Computed values

With r2SCAN+rVV10, we obtain for the reaction [CH2O3S]H* + RuO4 → [CH2O3S]ORuO2(OH)* at a full inhibitor layer of methanesulfonic acid (bound by MeSO3H + NH2* → CH3SO3* + NH3; 3.4 per nm²), less one molecule per cell, on a-Si3N4 surface bearing 4.3 NH2 groups and 4.3 NH groups per nm² (lateral cell area: 1.16 nm²) (remark: not checked against measurements; its edge-sharing tetrahedra may be unusually reactive; one patch of a glass that a learned potential made; the slab has a lower form) a reaction energy (from the separated reactants to the adsorbed products) of -0.97 eV.

With PBE0-D3(BJ) on r2SCAN+rVV10 geometries, we obtain for the reaction Si-O + HCl → Si-Cl + H-O of one molecule with one Si-O bond in amorphous SiO2 (OH/Si = 1/6, modeled as Si36O75H6) (at one Si–O–Si linkage of 141°, 1.61 Å breaking bond selected for a low-energy final state, target Si bonded to 4 O, leaving O to 2 Si) (remark: barely checked against measurements; the glass is a bond-switching model; probably about 0.2 eV too low, to judge by coupled cluster on molecules) a transition-state energy (relative to the free gas and the empty glass) of 1.12 eV and an activation barrier (from the molecule's lowest state beside the bond) of 1.32 eV.

Calculations on a surface Si atom (bonded to 3 Si, and to N of the adsorbate; 0.3 Å below the adsorbate-free surface's top heavy atom) beside intact adsorbed SiH3(NMe2) on pristine p(2×2)-reconstructed Si(100) with buckled dimers (surface concentration Γ = 0.85 nm⁻²) with r2SCAN on r2SCAN+rVV10 geometries (remark: at best metastable, as a reacted form is lower) yield a Bader charge of Si (ground state) of 0.35 e and a Bader charge of Si (with the core hole, counting its charge) of -0.53 e.

Calculations on the reaction OH(surface) + 1/2 Br2(g) → Br(surface) + 1/2 O2(g) + 1/2 H2(g) on hydroxylated monoclinic HfO2 (-111) slab, 2.3 terminal OH and 2.3 bridging OH per nm², 1.5 OH per nm² replaced by Br (lateral cell area of 1.31 nm²) with HSE06//r2SCAN+rVV10 (remark: not checked against measurements) yield a mean reaction energy (from zero up to this coverage) of 1.50 eV.

Calculations on the electron-attachment-induced fragmentation of vapor-phase MoF(OH) into Mo(OH)⁻ and neutral F with CCSD(T)//ωB97X-D3(BJ) (remark: not checked against measurements) yield a thermochemical threshold energy at 0 K of 4.61 eV.

With DFT-HSE06, we obtain for silicon-doped wurtzite Al0.75Sc0.25N (6.25% of the cation sites) with 2.08% compensating cation vacancies (zero pressure, one Al32Sc12Si3N48 SQS) a static permittivity perpendicular to c (at fixed strain) of 9.10 and a static permittivity along c (at fixed strain) of 12.07.

With DD-r2SCAN + one-dimensional multiphonon theory with HSE06 coupling, we obtain for a P atom occupying an Al lattice site (P_{Al}) in alpha-alumina (R-3c, #167) (μ_tot(q = -3) = 1 μB, μ_tot(q = -4) = 0 μB) (remark: one charge is never the lowest (negative U); an unsure charge correction; the repulsion is overstated; such values missed their lab check badly, and real capture can be far faster) a direct multiphonon capture cross-section at 300 K (electron capture at charge -3) of 8.4e-21 cm².

Calculations on ZrO2 in the centrosymmetric, antipolar orthorhombic Pbca structure (in-plane cell vectors of the polar phase's (111) plane scaled by +2% biaxial strain, own orientation of lowest energy) with r2SCAN+rVV10 yield a volume per cation site of 34.52 Å³ and a mean in-plane stress (positive if tensile) of 8.0 GPa.

Calculations on Hf0.5Zr0.5O2 (Pca2₁) doped with Si at 6.25% of the cation sublattice ((001)-oriented film at -2% epitaxial strain, biaxial, one Hf15Zr15Si2O64 special quasirandom structure, uniform switching through the Pbcm phase, oxygen ions passing through the cation planes) with DFT (LDA) (remark: the same calculation in r2SCAN+rVV10 missed its lab check; real films switch at far lower fields) yield an intrinsic coercive field from the path's steepest slope (forward) of 21.2 MV/cm and an intrinsic coercive field from the path's steepest slope (backward) of 21.5 MV/cm.

Calculations on the reaction TaCl5 → TaCl4* + Cl* at a full inhibitor layer of (dimethylamino)trimethylsilane (bound by SiMe3(NMe2) → SiC5H14N* + ½ H2; 2.0 per nm²), less one molecule per cell, on clean Mo(110) surface (lateral cell area: 1.54 nm²) with r2SCAN+rVV10 (remark: not checked against measurements) yield a transition-state energy (relative to the separated reactants) of -4.92 eV, an activation barrier (from the adsorbed state) of 0.02 eV and a reaction energy (from the separated reactants to the adsorbed products) of -4.97 eV.

Calculations on the reaction MoO2Cl2 → MoO2Cl* + Cl* at a full inhibitor layer of trimethoxy(propyl)silane (bound by Si(nPr)(OMe)3 → SiC6H15O3* + ½ H2; 1.9 per nm²) on clean Ru(0001) surface (at a gas pressure of 10 Pa, in a 1.57 nm² simulation cell) with transition-state theory on rev-vdW-DF2//r2SCAN+rVV10 (remark: not checked against measurements; from a constrained structure, not a true saddle; the adsorbed precursor is ionized, so this holds only at about one per cell; the inhibitors move aside, over an unknown barrier; the rate leaves out the wait in a deeper state, so may be far too fast; the top may be a constrained point on the way into the layer; with estimated vibrations) yield a log10 of the net rate per site in s⁻¹, ignoring competing reactions (250 °C) of -0.7, a log10 of the net rate per site in s⁻¹, ignoring competing reactions (400 °C) of -0.6 and a log10 of the net rate per site in s⁻¹, ignoring competing reactions (550 °C) of -0.6.

With HSE06 on r2SCAN+rVV10 geometries, we obtain for zinc blende GaN co-doped with 16.7% Zn and 8.33% Ta on the cation sites (zero pressure, one Ga36Zn8Ta4N48 SQS) (remark: not checked against measurements) an energy relative to the wurtzite phase of 68.7 meV per formula unit.

With a collision-limit estimate on ωB97M-V//PBE0-D3(BJ) with Lindemann falloff, we obtain for the gas-phase reaction Al(dmap)I2 → Al(dmap)I + I (dmap: 1-dimethylamino-2-propoxide) (remark: not checked against measurements) a log10 of an upper bound on the rate constant in s⁻¹ (300 °C, in 100 Pa of N2) of -16.4.

With r2SCAN+rVV10, we obtain for orthorhombic Pca2_1 Hf0.5Zr0.5O2 with La and Y on 3.12% and 3.12% of the cation sites and compensating V_O on 1.56% of the O sites (zero pressure, one Hf15Zr15LaYO63 SQS) (remark: not checked against measurements) a Hill bulk modulus of 207 GPa and a Hill shear modulus of 106 GPa.

With DFT-r2SCAN, we obtain for an In atom (bonded to 6 O; 3.94 Å from the defect) at an O vacancy (charge +2; the missing O was bonded to 3 In and 1 Zn; nearest metals In at 2.3 Å, In at 2.3 Å, Zn at 2.6 Å, In at 2.6 Å and In at 3.7 Å) in a-In–Ga–Zn–O with cation ratio In:Ga:Zn = 5:1:3 (remark: such values missed their lab check, which had only other elements; a learned potential made the glass) a quadrupole coupling C_Q of ¹¹⁵In of 200 MHz and a field-gradient asymmetry η of 0.82.

With r2SCAN+rVV10, we obtain for one Bi atom on a free-standing 1H-WSe2 monolayer with an Se tetravacancy, two adjacent sites vacant in both the top and bottom faces (remark: this method missed its lab check) a binding energy (at its deepest site, against the free atom, positive if bound) of 2.80 eV, an energy relative to the free atom (at the transition state for passing through) of -0.55 eV, an energy relative to bulk Bi (at its deepest site) of -0.26 eV, an energy relative to bulk Bi (at the transition state for passing through) of 1.99 eV, an energy relative to an adatom on the pristine sheet (at its deepest site) of -2.52 eV and an energy relative to an adatom on the pristine sheet (at the transition state for passing through) of -0.26 eV.